First-principles data

Pb substituting for Ag in YbAgSe2 (P212121) (1 in 8) was studied in SCAN+rVV10 (remark: doubtful: it includes the strain energy of another functional's geometry), where its energy of substitution equals 1.30 eV.

Within SOGGA, yttrium gold copper silicide (Y₂AuCuSi₂) (P-6m2, no. 187) (remark: doubtful: it includes the strain energy of another functional's geometry) is found to have an enthalpy of formation of -0.80 eV per atom.

Within DFT-PBEsol, a two-dimensional crystal of platinum vanadium telluride (PtV₂Te₆) (C2/m, no. 12) (1L) (remark: doubtful: it includes the strain energy of another functional's geometry) is found to have an enthalpy of formation of -0.22 eV per atom.

A (11-20)-oriented surface of PdAuNiSn₂ intermetallic (P3m1, no. 156) (6.5 Å thick film) was studied in DFT-r2SCAN (remark: doubtful), where its DOS near EF (about ±0.2 eV) equals 0.443 states/eV per atom.

Within DFT-r2SCAN, a (100)-oriented surface of InSbSe₃ (Pnma, no. 62) (10.1 Å thick film) (remark: doubtful: it includes the strain energy of another functional's geometry) is found to have a surface energy of 0.26 J m⁻².

Within DFT-PBEsol, the Pd_Ni defect (site 2 of 3) in CoNi₅ intermetallic (Cmmm, no. 65) (1/30 substitution) is found to have a DOS near EF (about ±0.4 eV) of 1.338 states/eV per atom, a spin polarisation in the vicinity of the Fermi level of -69.32 %, a total magnetic moment per cell of 29.68 μB and a maximum site-projected spin moment of 1.790 μB.

Within DFT-PBEsol, a (110) film of RuPtNi2Al2 (about 8 Å thick, with Ag for the outermost Al) is found to have a work function φ of 5.03 eV.

Within r2SCAN+rVV10, a (11-20)-oriented surface of vanadium cobalt silicide (VCoSi) (R-3m, no. 166) (3.7 Å thick film) (remark: doubtful: the cells may be in different spin or electronic states, so their differences needn't come from the stated change) is found to have a work function φ of 4.09 eV.

Within r2SCAN+SOC, P substituting for B in HfCo2B2 (I4/mmm) (1 in 10) is found to have a DOS near EF (about ±0.4 eV) of 0.388 states/eV per atom.

Within HISS+SOC, a (010)-oriented surface of vanadium tungsten molybdenum silicide (VWMo₂Si₈) (Cmm2, no. 35) (11.7 Å thick film) is found to have a work function φ of 4.59 eV.

Within r2SCAN+SOC, Rb2PtTe2 (Immm) is found to have an average volume per atom of 35.4 Å³/atom.

YAlO3 (Pnma) was studied in HSE12, where its calculated maximum bandgap in the neighbourhood of the Fermi energy equals 7.896 eV and its calculated gap between the highest occupied and lowest unoccupied levels equals 7.896 eV.

A (001)-oriented surface of yttrium telluride (Y₂Te₃) (Fddd, no. 70) (6.4 Å thick film) was studied in DFT-HSE06, where its calculated minimum direct band gap equals 1.852 eV.

Within DFT-PBEsol, BaSi2 (R-3m) is found to have a DOS near EF (about ±0.4 eV) of 0.371 states/eV per atom.

Fe₅Pb intermetallic (P2/m, no. 10) was studied in DFT-PBEsol, where its lattice constant a equals 4.117 Å, its cell parameter along the b axis equals 4.110 Å, its c-axis lattice parameter equals 5.001 Å, its crystallographic density Dx equals 10.47 g/cc, its average nearest-neighbor distance equals 2.481 Å and its average distance from Pb to its 14 nearest neighbors equals 2.754 Å.

rubidium chromium chloride (RbCrCl₃) (C2/c, no. 15) was studied in DFT (LDA) (remark: not the ground state; doubtful: the result may have an error that comes from the set-up or the analysis), where its calculated maximum bandgap in the neighbourhood of the Fermi energy equals 0.435 eV.